{"formula": "monoclinic ZrO2", "sg": "P21/c, No. 14", "case": "Vac_{O}-Y_{Zr} complex, global-minimum configuration found for each charge state", "xc": "HSE", "remark": "not checked against measurements", "(0/-1) defect level above the top of the valence band [eV]": 4.51, "∂(ε(0/-1) − E_VBM)/∂P [meV/GPa]": 3, "pressure derivative of the (0/-1) level depth below the conduction-band minimum [meV/GPa]": -6}
{"formula": "monoclinic HfO2", "case": "Cu_{i}-Y_{Hf} complex, global-minimum configuration found for each charge state", "xc": "DD-r2SCAN", "remark": "not checked against measurements", "(+1/0) defect level above the top of the valence band [eV]": 3.31, "∂(ε(+1/0) − E_VBM)/∂P [meV/GPa]": -17, "pressure derivative of the (+1/0) level depth below the conduction-band minimum [meV/GPa]": 24}
{"formula": "tetragonal SrTiO3", "sg": "I4/mcm, No. 140", "case": "Vac_{Ti}, total magnetic moment 1 μB for q = -3 and 0 μB for q = -4", "xc": "DD-r2SCAN", "remark": "one charge is never the lowest (negative U); depends on the cell's size; the host itself traps this carrier about as well; may include a distortion of the host itself", "(-3/-4) defect level above the top of the valence band [eV]": 0.79, "(-3/-4) defect level below the bottom of the conduction band [eV]": 2.96}
{"formula": "cubic Y2O3", "case": "Ge_{Y}-Al_{Y} complex, global-minimum configuration found for each charge state", "xc": "DD-r2SCAN", "remark": "its two charges lie on unlike sites or axes; not checked against measurements", "(+1/-1) defect level above the top of the valence band [eV]": 4.46, "∂(ε(+1/-1) − E_VBM)/∂P [meV/GPa]": 51, "pressure derivative of the (+1/-1) level depth below the conduction-band minimum [meV/GPa]": -22}
{"formula": "Ge4Se3S", "sg": "P-1", "case": "Li on Ge's site, an ordered alloy, on the 2i site with 1 S + 2 Se neighbours at a mean 2.53 Å", "xc": "HSE06 + a hydrogenic model with r2SCAN's band mass", "remark": "not checked against measurements", "(0/-1) defect level above the top of the valence band [eV]": 0.04, "(0/-1) defect level below the bottom of the conduction band [eV]": 1.42}
{"formula": "an extra Ge atom in organosilicate glass (SiCOH) with one methyl group to each Si", "case": "mean over cells' lowest sites", "xc": "HSE06 on r2SCAN geometries", "remark": "not checked against measurements; the glass is a bond-switching model", "(+2/0) defect level above the top of the valence band [eV]": 2.19}
{"formula": "Zn4SeS3", "sg": "P-43m", "case": "interstitial Cl, an ordered alloy", "xc": "HSE", "remark": "a lower state may be missing; the guest may have taken a host atom's site; the host's gap may be too narrow; this method missed its lab check", "(+1/-1) defect level above the top of the valence band [eV]": 1.59, "(+1/-1) defect level below the bottom of the conduction band [eV]": 1.44}
{"formula": "an extra Mo atom in amorphous ZrO2", "case": "mean over cells' lowest sites", "xc": "HSE06 on r2SCAN geometries", "remark": "not checked against measurements; a learned potential made the glass", "(+5/+4) defect level above the top of the valence band [eV]": 2.46, "(+4/+3) defect level above the top of the valence band [eV]": 2.81}
{"formula": "ordered Hf0.5Zr0.5O2", "sg": "Pc, No. 7", "case": "N_{O}-La_{Zr} complex, ordered alloy, ground-state structure in each charge state", "xc": "DD-r2SCAN", "remark": "its two charges lie on unlike sites or axes; not checked against measurements", "(+1/0) defect level above the top of the valence band [eV]": 2.24, "∂(ε(+1/0) − E_VBM)/∂P [meV/GPa]": -29, "pressure derivative of the (+1/0) level depth below the conduction-band minimum [meV/GPa]": 43}
{"formula": "zinc-blende ZnTe", "case": "Vac_{Te}-Vac_{Te} complex, global-minimum configuration found for each charge state", "xc": "r²SCAN", "remark": "not checked against measurements", "(+2/0) defect level above the top of the valence band [eV]": 0.76, "∂(ε(+2/0) − E_VBM)/∂P [meV/GPa]": -140, "pressure derivative of the (+2/0) level depth below the conduction-band minimum [meV/GPa]": 241}
{"formula": "cubic GaAs", "case": "H_{i}-Se_{As} complex, net magnetization 0 μB (q = +2), 1 μB (q = +1), metastable geometry for q = +1", "xc": "HISS", "remark": "one charge is never the lowest (negative U); the pair isn't bound at some charges; this method missed its lab check", "(+2/+1) defect level above the top of the valence band [eV]": 1.15, "(+2/+1) defect level below the bottom of the conduction band [eV]": 0.57}
{"formula": "rhombohedral Sb2Te3", "sg": "R-3m", "case": "Re on Sb's site", "xc": "HSE", "remark": "an unsure finite-size correction; spin-orbit coupling matters here, and is left out; less sure for a partly filled d or f shell; a charge may not be stable; this method missed its lab check", "(0/-1) defect level above the top of the valence band [eV]": 0.45, "(0/-1) defect level below the bottom of the conduction band [eV]": 0.02}
{"formula": "tetragonal BaTiO3", "case": "Cu_{Ti}", "xc": "DD-RSH-CAM", "remark": "the perfect host is probably unstable at 0 K; less sure for a partly filled d or f shell; this method missed its lab check", "(0/-2) defect level above the top of the valence band [eV]": 0.99, "(0/-2) defect level below the bottom of the conduction band [eV]": 3.33}
{"formula": "an extra Ag atom in amorphous SiOₓ with x = 1.5", "case": "mean over cells' lowest sites", "xc": "r2SCAN+rVV10 on r2SCAN geometries", "remark": "not checked against measurements; the glass is a bond-switching model; charge or spin leaves the guest in some cells", "(+1/0) defect level above the top of the valence band [eV]": 1.40, "(0/-1) defect level above the top of the valence band [eV]": 2.13}
{"formula": "alpha-GaN", "case": "Vac_{Ga}-Cd_{Ga} complex, net magnetization 2 μB (q = 0), 3 μB (q = -1), metastable geometry for q = 0", "xc": "HISS", "remark": "the same atoms are lower as another defect; may be a broken-symmetry spin state; the spin is unsure; this method missed its lab check", "(0/-1) defect level above the top of the valence band [eV]": 1.56, "(0/-1) defect level below the bottom of the conduction band [eV]": 2.50}
{"formula": "diamond cubic Si", "sg": "Fd-3m", "case": "Ge on Si's site next to S on Si's site, net spin 0 μB at charge +2 and 1 μB at charge +1", "xc": "r²SCAN", "remark": "this method missed its lab check", "(+2/+1) defect level above the top of the valence band [eV]": 0.21, "(+2/+1) defect level below the bottom of the conduction band [eV]": 0.56}
{"formula": "Al_i in amorphous Hf2Si2O5N2", "case": "energetically preferred site of each cell, arithmetic mean over cells", "xc": "PBEsol on r2SCAN geometries", "remark": "not checked against measurements; a learned potential made the glass; charge or spin leaves the guest in some cells; a charge between them is left out, as it didn't stay on the guest", "(+3/+1) defect level above the top of the valence band [eV]": 1.89}
{"formula": "sphalerite (ZnS)", "case": "H_{S}", "xc": "G0W0 from r2SCAN + r2SCAN relaxation energies", "remark": "the host's gap may be too narrow; not converged with the cell's size; not checked against measurements", "(+1/-1) defect level above the top of the valence band [eV]": 2.81}
{"formula": "4H-SiC", "case": "defect pair of vanadium substituting for Si and antisite Si on the C sublattice, global-minimum configuration found for each charge state", "xc": "HSE", "remark": "not checked against measurements", "(0/-1) defect level above the top of the valence band [eV]": 2.23, "∂(ε(0/-1) − E_VBM)/∂P [meV/GPa]": 11, "pressure derivative of the (0/-1) level depth below the conduction-band minimum [meV/GPa]": -9}
{"formula": "ordered In0.25Al0.75P", "sg": "P-43m, No. 215", "case": "Pb_{In}, chemically ordered alloy", "xc": "DD-RSH-CAM", "remark": "spin-orbit coupling matters here, and is left out; a lower state may be missing; this method missed its lab check", "(+1/0) defect level above the top of the valence band [eV]": 1.96, "(+1/0) defect level below the bottom of the conduction band [eV]": 0.59, "(0/-1) defect level above the top of the valence band [eV]": 2.35, "(0/-1) defect level below the bottom of the conduction band [eV]": 0.19}
{"formula": "beta-Ga2O3", "sg": "C2/m", "case": "Hf on Ga's site next to a vacancy of Ga, on the Ga site with 4 O neighbours at a mean 1.84 Å and the Ga site with 4 O neighbours at a mean 1.84 Å, net spin 1 μB at charge -1 and 0 μB at charge -2, in a metastable form at charge -1", "xc": "HSE", "remark": "it has rearranged away from the named sites; one charge is never the lowest (negative U)", "(-1/-2) defect level above the top of the valence band [eV]": 1.49, "(-1/-2) defect level below the bottom of the conduction band [eV]": 2.72}
{"formula": "ordered Ga0.875Al0.125As", "sg": "F-43m, No. 216", "case": "Re_{Al}, chemically ordered alloy", "xc": "G0W0 from r2SCAN + r2SCAN relaxation energies", "remark": "spin-orbit coupling matters here, and is left out; less sure for a partly filled d or f shell; not converged with the cell's size; not checked against measurements", "(+1/0) defect level above the top of the valence band [eV]": 0.39}
{"formula": "β-Si3N4", "sg": "P63/m", "case": "B on Si's site next to C on Si's site, net spin 1 μB at charge 0 and 0 μB at charge -1, in a metastable form at charge 0", "xc": "HSE", "remark": "the pair isn't bound at some charges", "(0/-1) defect level above the top of the valence band [eV]": 0.82, "(0/-1) defect level below the bottom of the conduction band [eV]": 4.95}
{"formula": "Ge4SeS3", "sg": "P-1", "case": "As on Se's site, an ordered alloy", "xc": "r2SCAN+rVV10 with HSE06 band edges", "remark": "this method missed its lab check", "(0/-1) defect level above the top of the valence band [eV]": 0.14, "(0/-1) defect level below the bottom of the conduction band [eV]": 1.47}
{"formula": "MgO", "sg": "Fm-3m, No. 225", "case": "vanadium substituting for Mg, global-minimum configuration found for each charge state", "xc": "r²SCAN", "remark": "not checked against measurements", "(+1/0) defect level above the top of the valence band [eV]": 2.99, "∂(ε(+1/0) − E_VBM)/∂P [meV/GPa]": 8, "pressure derivative of the (+1/0) level depth below the conduction-band minimum [meV/GPa]": 53}
{"formula": "GaAlSb2", "sg": "P-4m2", "case": "Bi on Al's site, an ordered alloy", "xc": "DD-RSH-CAM", "remark": "spin-orbit coupling matters here, and is left out; a charge may not be stable", "(+2/+1) defect level above the top of the valence band [eV]": 0.19, "(+2/+1) defect level below the bottom of the conduction band [eV]": 0.97}
{"formula": "rock-salt PbSe", "sg": "Fm-3m, No. 225", "case": "Sb_{Se}", "xc": "r2SCAN+rVV10 with HSE06 band edges + a hydrogenic model with r2SCAN's band mass", "remark": "spin-orbit coupling matters here, and is left out; this method missed its lab check", "(0/-1) defect level above the top of the valence band [eV]": 0.00, "(0/-1) defect level below the bottom of the conduction band [eV]": 0.72}
{"formula": "normal spinel MgAl2O4", "case": "Ni_{Al}", "xc": "DD-RSH-CAM", "remark": "less sure for a partly filled d or f shell; the host's gap may be too wide; this method missed its lab check", "(+1/0) defect level above the top of the valence band [eV]": 1.44, "(+1/0) defect level below the bottom of the conduction band [eV]": 7.80, "(0/-1) defect level above the top of the valence band [eV]": 3.35, "(0/-1) defect level below the bottom of the conduction band [eV]": 5.88}
{"formula": "zinc-blende BP", "sg": "F-43m", "case": "interstitial Pt", "xc": "DD-RSH-CAM", "remark": "a lower state may be missing; spin-orbit coupling matters here, and is left out; less sure for a partly filled d or f shell; a charge may not be stable; this method missed its lab check", "(+2/+1) defect level above the top of the valence band [eV]": 0.15, "(+2/+1) defect level below the bottom of the conduction band [eV]": 1.81}
{"formula": "rhombohedral Pb2ZrTiO6", "sg": "R3m, no. 160", "case": "substitutional Er impurity at the Pb site, on the 3a site with 9 O neighbours at a mean 2.77 Å", "xc": "HSE", "remark": "the host's gap is unsure; this method missed its lab check; 4f levels left out", "(+1/0) defect level above the top of the valence band [eV]": 3.15, "(+1/0) defect level below the bottom of the conduction band [eV]": 0.77}
{"formula": "α-quartz SiO2", "case": "Hf_{Si}-C_{Si} complex, global-minimum configuration found for each charge state", "xc": "DD-r2SCAN", "remark": "not checked against measurements", "(+1/0) defect level above the top of the valence band [eV]": 2.89, "∂(ε(+1/0) − E_VBM)/∂P [meV/GPa]": -113, "pressure derivative of the (+1/0) level depth below the conduction-band minimum [meV/GPa]": 242}
{"formula": "cubic diamond (C)", "case": "Si_{C}-Be_{C} complex, global-minimum configuration found for each charge state", "xc": "r²SCAN", "(0/-1) defect level above the top of the valence band [eV]": 3.25, "∂(ε(0/-1) − E_VBM)/∂P [meV/GPa]": 16, "pressure derivative of the (0/-1) level depth below the conduction-band minimum [meV/GPa]": -11}